Task: estimate the r2SCAN+rVV10 result for molybdenum oxydichloride in C2/m, #12 (remark: the magnetic order is undecided).
Answer: magnetization M 0.00 μ_B/atom

Task: estimate the vdW-DF3-opt2 result for MgAl2SbAsSe4 in R3m.
Answer: magnetization M 0.00 μ_B/atom

Task: estimate the r2SCAN meta-GGA result for indium nitride in P42/mnm, #136.
Answer: magnetization M 0.00 μ_B/atom

Q: What does r2SCAN meta-GGA give for Mn2CrS3 in C2/c, #15?
A: The magnetization M is 0.00 μ_B/atom.

Task: estimate the r2SCAN meta-GGA result for Y4ZrSi in Cm, #8.
Answer: magnetization M 0.07 μ_B/atom

Task: estimate the rev-vdW-DF2 result for beryllium bromide in Pmc21, #26.
Answer: magnetization M 0.00 μ_B/atom

Q: What does r2SCAN+U give for Ni2Fe3GaO8 in R3m, #160?
A: The magnetization M is 1.07 μ_B/atom.

Q: What does r2SCAN+rVV10 give for LaGa2P3 in Cmc21, #36?
A: The magnetization M is 0.00 μ_B/atom.

Q: What does HSEsol give for Li4HgS3 in Amm2?
A: The magnetization M is 0.00 μ_B/atom.

Task: estimate the r2SCAN meta-GGA result for Mn3IrH in P-4m2, #115.
Answer: magnetization M 0.00 μ_B/atom

Q: What does r2SCAN+D4 give for LaZn3Bi2Sb in R3m, #160?
A: The magnetization M is 0.00 μ_B/atom.

Q: What does r2SCAN meta-GGA give for Li2AgSiO4 in P42/m, #84?
A: The magnetization M is 0.00 μ_B/atom.

Task: estimate the r2SCAN+rVV10 result for magnesium tantalate in Pbcn, #60.
Answer: magnetization M 0.00 μ_B/atom

Q: What does r2SCAN meta-GGA give for CdZn4O5 in Cmc21?
A: The magnetization M is 0.00 μ_B/atom.

Task: estimate the HSE06 hybrid DFT result for Fe3AlO6 in R3, #146.
Answer: magnetization M 0.50 μ_B/atom

Task: estimate the DFT-LDA result for V2NiIn5 in P4/mbm, #127.
Answer: magnetization M 0.00 μ_B/atom

Q: What does r2SCAN+rVV10 give for Cu3Ge2Sb5 in R-3m, #166?
A: The magnetization M is 0.00 μ_B/atom.

Q: What does r2SCAN meta-GGA give for Fe2Co4AlSi in P4/mmm, #123?
A: The magnetization M is 1.38 μ_B/atom.
Experimentally, Co2FeAl0.5Si0.5 (alloy, Heusler, Fm-3m) has a saturation moment per atom of 1.38 μB (epitaxial film, low temperature, SQUID magnetometry).

Q: What does r2SCAN meta-GGA give for Ag2MgO2 in Aem2?
A: The magnetization M is 0.00 μ_B/atom.

Task: estimate the r2SCAN+rVV10 result for La3NbS5 in P63/mcm, #193.
Answer: magnetization M 0.00 μ_B/atom

Task: estimate the r2SCAN meta-GGA result for Cu2O(SeO4) in C2/c, #15.
Answer: magnetization M 0.00 μ_B/atom

Task: estimate the r2SCAN meta-GGA result for BaMgZnP2 in Pnma, #62.
Answer: magnetization M 0.00 μ_B/atom

Q: What does r2SCAN+rVV10 give for Li5AgHg3Sb4 in P-43m, #215?
A: The magnetization M is 0.00 μ_B/atom.

Q: What does r2SCAN meta-GGA give for Hf5Fe2Cu in Cm, #8 (remark: the magnetic order is undecided)?
A: The magnetization M is 0.41 μ_B/atom.